1. In2Ta3S6 in #155: r²SCAN intermediate principal plasma energy normalized to the largest 1, total solar absorptance of a smooth, flat surface 66 %, luminous transmittance in daylight (200 nm film) 1 %, localised surface plasmon Q factor (−ε1/ε2) for 555 nm light 0.00, power reflection coefficient at 555 nm 29 %, absolute reflectance anisotropy between polarizations at 555 nm 6 points
2. Ho2MnOs3 in R-3m: r²SCAN intermediate principal plasma energy normalized to the largest 1, total solar absorptance of a smooth, flat surface 37 %, luminous transmittance in daylight (200 nm film) 0.00 %, localised surface plasmon Q factor (−ε1/ε2) for 555 nm light 0.30, power reflection coefficient at 555 nm 63 %, absolute reflectance anisotropy between polarizations at 555 nm 4 points
3. Zr6MnZn5 in Immm: r²SCAN intermediate principal plasma energy normalized to the largest 1, total solar absorptance of a smooth, flat surface 44 %, luminous transmittance in daylight (200 nm film) 0.00 %, localised surface plasmon Q factor (−ε1/ε2) for 555 nm light 0.00, power reflection coefficient at 555 nm 55 %, absolute reflectance anisotropy between polarizations at 555 nm 0 points
4. kagome Fe3Sn2: r²SCAN intermediate principal plasma energy normalized to the largest 1, total solar absorptance of a smooth, flat surface 39 %, luminous transmittance in daylight (10 nm film) 24 %, localised surface plasmon Q factor (−ε1/ε2) for 633 nm light 0.17, power reflection coefficient at 633 nm 58 %, absolute reflectance anisotropy between polarizations at 633 nm 6 points